First-principles data

Within r²SCAN, Sc$_{4}$CoNi$_{2}$Au [#166] is found to have an electrons per atom (filled shells, Au 5d) of 9.5 and a band centre from the Fermi level (filled shells, Au 5d) of -5.59 eV. Mn$_{9}$Co$_{7}$ [#221] was studied in r²SCAN, where its unscreened plasma energy of free electrons equals 3.46 eV, its lowest plasmon equals 9.14 eV, its sunlight absorbed by an opaque piece equals 44 %, its daylight through a 10 nm film equals 21 % and its mean interband ε2 from 800 to 2500 nm equals 33. Within r2SCAN+U, NiCoFeO$_{4}$ [#74] is found to have a volume of 9.8 Å³/atom. Within r²SCAN, TaRu2 [Cmmm] is found to have an interband ε2 (3 eV) of 28 and an interband ε2 (5 eV) of 16. Ba$_{2}$Ir$_{3}$SbO$_{12}$ [#5] was studied in HSE, where its theoretical band gap equals 1.30 eV. Within r²SCAN, MgAg$_{2}$ [#139] is found to have a field gradient Vzz (Mg) of 0.25 ×10²¹ V/m², a field gradient's asymmetry (Mg) of 0.00, a quadrupole coupling size (Mg) of 1.19 MHz, a highest NQR line (Mg) of 0.357 MHz, a field gradient Vzz (Ag) of -1.87 ×10²¹ V/m² and a field gradient's asymmetry (Ag) of 0.00. CsCu$_{3}$TiS$_{4}$ [#11] was studied in r²SCAN, where its r2SCAN gap without the coupling equals 1.71 eV. Ag$_{4}$ZnAl$_{2}$ [#166] was studied in r²SCAN, where its volume equals 17.1 Å³/atom.